First-principles data

According to DFT (r2SCAN), tetragonal Ni15IrGe4 (space group P4/mmm) has a net magnetic moment μ of 0.24 μB per atom. According to r²SCAN+rVV10, monoclinic C6H4Cl2MnN2 (space group P21/c) has a net magnetic moment μ of 0.00 μB per atom. At the DFT (r2SCAN) level, rhombohedral Y2ScNi9 (space group R-3m) shows a net magnetic moment μ of 0.17 μB per atom. At the DFT (r2SCAN) level, orthorhombic KAgF3 (space group Pnma) shows a net magnetic moment μ of 0.00 μB per atom. At the DFT (r2SCAN) level, orthorhombic Mo5Mn (space group Cmmm) shows a net magnetic moment μ of 0.37 μB per atom. According to DFT (r2SCAN), triclinic KNaAmF6 (space group P-1) has a net magnetic moment μ of 0.56 μB per atom. According to r²SCAN+rVV10, Na2CaPuSe4 (space group P2/m) has a net magnetic moment μ of 0.00 μB per atom. At the DFT (r2SCAN) level, monoclinic Rb3LaF7 (space group Cm) shows a net magnetic moment μ of 0.09 μB per atom. According to DFT (r2SCAN), RhPd9Pt2 (space group P4/mmm) has a net magnetic moment μ of 0.45 μB per atom. According to DFT (r2SCAN), Ca2InOsO6 (space group P21/c) has a net magnetic moment μ of 0.00 μB per atom. At the r²SCAN+U level, KCr(CO3)2 (space group R-3) shows a net magnetic moment μ of 0.30 μB per atom. According to DFT (r2SCAN), NaRa2PuO6 (space group Fm-3m) has a net magnetic moment μ of 0.00 μB per atom. According to r²SCAN+rVV10, BaCeAgTe2Se (space group Cmcm) has a net magnetic moment μ of 0.00 μB per atom. At the DFT (r2SCAN) level, rhombohedral Rh3PdPt3 (space group R-3) shows a net magnetic moment μ of 0.61 μB per atom. According to DFT (r2SCAN), monoclinic Co2Ni5Pd4 (space group C2/m) has a net magnetic moment μ of 0.83 μB per atom. According to r²SCAN+U, monoclinic Ba3NbV2O9 (space group Cm) has a net magnetic moment μ of 0.00 μB per atom. According to r²SCAN+U, monoclinic LiCrAmF6 (space group P21/c) has a net magnetic moment μ of 1.11 μB per atom. At the DFT (r2SCAN) level, rhombohedral PuNbO6 (space group R-3) shows a net magnetic moment μ of 0.00 μB per atom. According to r²SCAN+rVV10, cubic V4SbTe8 (space group F-43m) has a net magnetic moment μ of 0.61 μB per atom. According to r²SCAN+U, hexagonal delafossite AgFeO2 has a net magnetic moment μ of 0.00 μB per atom. At the r²SCAN+rVV10 level, trigonal LiInNpCl6 (space group P-31c) shows a net magnetic moment μ of 0.33 μB per atom. According to DFT (r2SCAN), monoclinic NiInTiSe3 (space group P21/m) has a net magnetic moment μ of 0.00 μB per atom. According to DFT (r2SCAN), orthorhombic NiPdPt (space group Cmcm) has a net magnetic moment μ of 0.56 μB per atom. At the DFT (r2SCAN) level, orthorhombic CeAsS (space group Pnma) shows a net magnetic moment μ of 0.00 μB per atom.